crystal, space group, functional, remark, mixing energy relative to Ca4BiTe2Br and Ca4SbTe2Br in the Cccm structure [meV atom⁻¹]
Ca8BiSbTe4Br2, C222, BLYP+D3(BJ), doubtful: it includes the strain energy of another functional's geometry, -0.005